DFT results

Compound & System & Functional & d(O–H) of the most positively charged hydrogen [angstrom] & Zero-point vibrational energy (ZPVE) [kJ/mol] & Coordination number of the Te center \\
\hline
aqueous-phase [TeF4(OH)]− & distorted square pyramidal, singlet & B3LYP-D4/C-PCM with no outer waters & 0.975 & 51.6 & 5 \\